{"compound": "non-crystalline In–Ga–Zn oxide with [In]:[Ga]:[Zn] = 3:1:1", "system": "In atom (bonded to 6 O at 2.08 to 2.31 Å), defect-free quenched configuration #4", "method": "r²SCAN", "remark": "such values missed their lab check, which had only other elements; a learned potential made the glass", "C_Q(¹¹⁵In) [MHz]": 200, "EFG tensor asymmetry": 0.32}
{"compound": "F on O's site in a stack of amorphous Al2O3 between W(110) electrodes with 6.2 more O per nm²", "system": "within the amorphous Al2O3 layer, d = 8.6 Å from the electrode's outermost plane, interface 1, 3 Al neighbours, 8.8×10¹³ cm^-2", "method": "r²SCAN", "remark": "one site in one model", "charge state q(EF = EF,electrode) [e]": 1, "defect-induced gain in Bader electrons of the electrode": 0.46, "net Bader charge of the F atom [e]": -0.93, "minimum bond length at the F atom (F–Al bond) [Å]": 1.78}
{"compound": "InGaZnO4 (amorphous, 6.9 surface OH per nm²)", "system": "Ta atom (bonded to 5 Cl, and to O of the surface) of intact adsorbed TaCl5, θ = 0.86 nm⁻²", "method": "r²SCAN+rVV10", "remark": "one small patch, and a learned potential made the glass; the surface is metastable, as it has a lower form; at best metastable, as a reacted form is lower; a bond of the surface opens", "shortest Ta–Cl bond length [Å]": 2.29, "longest Ta–Cl bond length [Å]": 2.63, "Ta(adsorbate)-O(surface) bond distance [Å]": 1.82, "height relative to the topmost heavy atom of the surface before adsorption [Å]": 1.7}
{"compound": "reaction IrOF4(g) + e⁻ → IrOF3⁺(g) + F(g) + 2e⁻", "method": "CCSD(T)//ωB97X-D3(BJ)", "remark": "not checked against measurements; some of this molecule's thresholds have a large triples correction", "thermochemical threshold Eth(0 K) [eV]": 13.94}
{"compound": "α-GaN", "system": "interstitial H next to a missing Ga atom (H_{i}–v_{Ga}), charge +1, spin 3/2, about Cs symmetry, nucleus: Ga with 4 N at 1.93 to 1.95 Å, 1.94 Å from the atom with the most spin", "method": "DD-PBE0 on HSE06 geometries", "remark": "a state with opposed spins is lower; the ground state is unsure; the isotropic part lacks core polarization", "⁶⁹Ga isotropic hyperfine coupling [MHz]": -31.9, "anisotropic part (A∥ − a_iso)/2 of the ⁶⁹Ga hyperfine interaction [MHz]": -0.29}
{"compound": "bare copper(111)", "system": "reaction HfCp(NMe2)3 → Hf(C5H5)(NMe2)2* + NMe2* (HfCp(NMe2)3 = (cyclopentadienyl)tris(dimethylamido)hafnium) at a full inhibitor layer of benzenethiol (bound by PhSH → C6H5S* + ½ H2; 5.4 per nm²), less one molecule per cell,, in-plane cell area 1.48 nm², pressure of the gas 10 Pa", "method": "transition-state theory on rev-vdW-DF2//r²SCAN+rVV10", "remark": "not checked against measurements; a surface atom is drawn up, over an unknown barrier; from a constrained structure, not a true saddle; the inhibitors move aside, over an unknown barrier; with estimated vibrations", "log k (base 10, k in s⁻¹) for the surface reaction from the adsorbed state at 250 °C": -24.9}
{"compound": "hydroxylated monoclinic HfO2(001) with 7.6×10¹⁴ bridging OH/cm², after adsorbing 5.7×10¹⁴ HF/cm²", "system": "1.05 nm² slab cell", "method": "r²SCAN+rVV10", "remark": "a rebuilt layer, which a real surface needn't reach", "broken back-bond count per simulation cell": 2}
{"compound": "HF/β-Ga2O3(010) (reconstructed, initially bare, HF coverage 2.9 nm⁻²)", "system": "removal of one surface atom as H2O(g), 1.37 nm² slab cell", "method": "r²SCAN+rVV10", "remark": "not checked against measurements; a rebuilt layer, which a real surface needn't reach; an upper bound", "ΔE_rem (minimum over sites found, any ligands supplied by the surface) [eV]": 2.47}
{"compound": "an isolated pair of neutral Pd and Cs atoms", "system": "lowest electronic state found, relative to the separate atoms", "method": "scalar-relativistic PBE0", "remark": "not checked against measurements", "interaction energy at a separation of 0.8 Å [eV]": 698.3, "interaction energy at a separation of 0.9 Å [eV]": 443.8, "interaction energy at a separation of 1 Å [eV]": 279.0, "interaction energy at a separation of 1.1 Å [eV]": 175.0, "interaction energy at a separation of 1.2 Å [eV]": 110.3, "interaction energy at a separation of 1.3 Å [eV]": 69.77}
{"compound": "SiO2(101) surface in the α-cristobalite phase with a silanol number of 4.9 OH/nm² (single silanols)", "system": "etch step (*O)3Si(NH2) + HF(g) → (*O)3SiF + NH3(g) (HF replacing NH2), A_cell = 1.63 nm²", "method": "transition-state theory on rev-vdW-DF2//r²SCAN+rVV10", "remark": "r2SCAN+rVV10 missed its lab check on barriers", "log10 reaction rate (s⁻¹ per free site, from gas, 1 Torr, 250 °C)": 0.2, "log10 reaction rate (s⁻¹ per free site, from gas, 1 Torr, 600 °C)": 1.0, "log₁₀[k(25 °C)/s⁻¹] for reaction from the adsorbed complex": -3.9, "log₁₀[k(250 °C)/s⁻¹] for reaction from the adsorbed complex": 3.3, "log₁₀[k(600 °C)/s⁻¹] for reaction from the adsorbed complex": 7.1}
{"compound": "CHC adsorbed on (111)-oriented NiSi with Ni/Si termination after predeposition of 10.4 Si atoms/nm²", "system": "slab cell with a surface area of 1.16 nm²", "method": "rev-vdW-DF2", "remark": "this method missed its lab check on clean surfaces", "formation energy ΔEf with respect to gaseous CH4 and H2 [eV]": 2.79, "weakening of adsorption relative to the clean surface (positive if weaker) [eV]": -0.21}
{"compound": "bcc Mo symmetric tilt Σ9 (114)/[1-10] GB with Cl solute", "system": "solute at the most compressed Mo site of the GB, 1 atom per 0.84 nm²", "method": "r²SCAN", "remark": "this method missed its lab check; the solute relaxes over 1 Å off that site", "dopant or impurity segregation energy, bulk Mo substitutional site as zero (negative if trapped) [eV]": -1.78}
{"compound": "reaction Ir(EtCp)(chd)(g) + 9/4 (CH3)3CNH2(g) → Ir(s) + 79/8 C2H4(g) + 9/4 HCN(g)", "system": "chd: 1,3-cyclohexadiene", "method": "rev-vdW-DF2", "remark": "this method missed its lab check, putting depositions too far uphill", "electronic reaction energy ΔEr [eV]": 10.43, "ΔG_rxn (200 °C, each gas at 1 bar) [eV]": 2.36, "ΔG_rxn (300 °C, each gas at 1 bar) [eV]": 0.87, "ΔG_rxn (400 °C, each gas at 1 bar) [eV]": -0.60}
{"compound": "AlN (aluminum nitride)", "space_group": "P63mc", "system": "N recoil, WZ, 4 bonds to Al, 192-atom cell, 0 K, knock-on ≈3° off [000-1], 3° from head-on with a bonded atom, impact parameter b = 0.1 Å to Al 1.9 Å ahead", "method": "r²SCAN molecular dynamics", "remark": "not checked against measurements", "stored energy E_stored of the relaxed displacement damage from a primary knock-on atom of 117 eV [eV]": 11.99, "stored energy E_stored of the relaxed displacement damage from a primary knock-on atom of 128 eV [eV]": 20.44}
{"compound": "isolated neutral O–Hf diatomic system", "system": "lowest-lying state found, rV(r)/(Z_1Z_2) in atomic units", "method": "scalar-relativistic r²SCAN", "remark": "not checked against measurements; lacks spin-orbit coupling, which matters here", "ratio of the interatomic potential to the unscreened nuclear Coulomb repulsion at 0.8 Å": 0.0136, "ratio of the interatomic potential to the unscreened nuclear Coulomb repulsion at 0.9 Å": 0.00855, "ratio of the interatomic potential to the unscreened nuclear Coulomb repulsion at 1 Å": 0.00522, "ratio of the interatomic potential to the unscreened nuclear Coulomb repulsion at 1.1 Å": 0.00294, "ratio of the interatomic potential to the unscreened nuclear Coulomb repulsion at 1.2 Å": 0.00132, "ratio of the interatomic potential to the unscreened nuclear Coulomb repulsion at 1.3 Å": 0.000161}
{"compound": "gas-phase reaction RuO4 + Si(OH)3(Si(OH)3) → RuO2(OSi(OH)3)2", "system": "second reactant: a molecular model of an oxygen vacancy, which is an Si-Si bond; surface modeled: silica", "method": "ωB97X-D3(BJ)", "Hirshfeld atomic charge on ruthenium in reactant 1 [e]": 1.07, "length of the reacting Si–Si bond in the second reactant [Å]": 2.32, "Mayer bond order of the reacting Si–Si bond in the second reactant": 0.88, "second reactant's Hirshfeld charge on the reaction-site silicon atom [e]": 0.42}
{"compound": "pristine (001) facet of C54-type TiSi2", "system": "surface Ti atom (bonded to 6 Si, and to 2 O of the adsorbate; 0.1 Å above the adsorbate-free surface's top heavy atom) beside intact adsorbed RuO4, θ = 0.64 nm⁻²", "method": "r²SCAN+rVV10", "remark": "the thin slab distorts; the surface is metastable, as it has a lower form; partly dissociated, with a bond stretched by over 18%; at best metastable, as a reacted form is lower; a bond of the surface opens", "shortest Ti–Si bond length [Å]": 2.53, "longest Ti–Si bond length [Å]": 3.06, "shortest Ti(surface)–O(adsorbate) bond length [Å]": 2.03, "longest Ti–O bond length to the adsorbate [Å]": 2.16}
{"compound": "Mg and Sn co-doped wurtzite GaN (25% and 25% of cation sites, respectively)", "system": "zero pressure, one Ga24Mg12Sn12N48 SQS", "method": "r²SCAN+rVV10", "average Z*_Born(Ga) for directions perpendicular to c [e]": 2.67, "mean Born effective charge of gallium parallel to the c axis [e]": 2.77, "average Z*_Born(Mg) for directions perpendicular to c [e]": 1.86, "mean Born effective charge of magnesium parallel to the c axis [e]": 1.98, "average Z*_Born(Sn) for directions perpendicular to c [e]": 3.23, "mean Born effective charge of tin parallel to the c axis [e]": 3.49}
{"compound": "TS(WOF4 + SiH4 → WH(SiH3O)F4, gas-phase addition)", "system": "on the singlet surface", "method": "ωB97X-D3(BJ)", "modulus of the imaginary frequency ω‡ [cm-1]": 349, "bond length d_W–Si of the additional bond between the two reacting species [Å]": 2.88, "bond order (Mayer) of the additional W···Si bonding interaction between the reactants": 0.25, "Hirshfeld group charge Q of the atoms originating from the first reactant [e]": -0.08}
{"compound": "gas-phase dissociation OsCp2 → OsCp + Cp", "method": "B2GP-PLYP-D3(BJ)//ωB97X-D3(BJ)", "remark": "not checked against measurements; a structure keeps a stray imaginary mode", "bond dissociation energy at 0 K [eV]": 6.93}
{"compound": "a-Al2O3 with an OH site density of 7.2 sites/nm²", "system": "reaction W(CO)6 → W(CO)5* + CO, in-plane cell area 1.11 nm², pressure of the gas 10 Pa", "method": "transition-state theory on r²SCAN+rVV10", "remark": "this method missed its lab check on sticking probabilities; one patch of a glass that a learned potential made; other bonds change too; the slab has a lower form", "log10 of the back-reaction rate constant in s⁻¹ at 250 °C": 6.1, "log10 of the reaction probability per surface collision at 250 °C": -10.5}
{"compound": "Si(001)-(2×1), bare except at the reaction site", "system": "reaction H* + H* → H2(g) (recombinative desorption) at facing atoms of two dimer rows (Ge-H and Ge-H), in-plane supercell area 2.36 nm²", "method": "HSE06-D3(BJ)//r²SCAN+rVV10", "remark": "not checked against measurements; a bare dimer is flat rather than buckled in some state; a state with two lone dangling bonds may have a lower, spin-polarized form; includes a rearrangement after desorption", "energy of desorption of the gaseous product [eV]": -0.54}
{"compound": "dissociation of gaseous LuF into Lu and F atoms", "method": "r²SCAN-D4//ωB97X-D3(BJ)", "remark": "not checked against measurements; includes a large, rough spin-orbit shift; an atom's spin-orbit lowering may be too small", "bond dissociation energy at 0 K [eV]": 7.21}
{"compound": "O-vacancy defect in an electrode/orthorhombic Hf0.5Zr0.5O2/electrode sandwich (both electrodes TiN(111), extra O: 5.6 atoms nm⁻²)", "system": "1.3 Å from the outermost atomic plane of the electrode at interface 2, coordinated by 3 Ti and 1 Zr, 6.3×10¹³ cm⁻²", "method": "LAK", "remark": "one site in one model; not checked against measurements", "formation energy at the metal gate Fermi level, chemical potential from O2 molecules [eV]": 5.72, "O scavenging energy, site to electrode interstitial (negative if favorable) [eV]": 7.19, "energy change on transferring O from this site to a pre-existing N vacancy in the gate metal (negative if favorable) [eV]": 0.88, "E(O moved to nearer interface) − E(O at this site) [eV]": 1.99}